DFT results

Crystal; Symmetry; Case; Functional; Calculated E_gap [eV]
monoclinic PNO₂F₆; C2/m, #12; at a pressure of 2 GPa; HSE06+D3; 5.9